Simulation summary

Task: estimate the r²SCAN+D3(BJ) result for GaIn2Se2S2 in P3m1, No. 156 (under 8 GPa).
Answer: a 3.788 angstrom, c-axis lattice parameter 12.49 angstrom, density 5.580 g/cc, nearest-neighbor distance averaged over all atoms 2.417 angstrom, minimum first-shell coordination distance d_min of In 2.465 angstrom and longest In–neighbour distance in the first coordination sphere 2.705 angstrom

Task: estimate the PBE result for Pt3Sc2Si2 in Pbam, No. 55 (under biaxial strain of +0.75% in the (010) plane).
Answer: calculated VBM–CBM gap 0.00 eV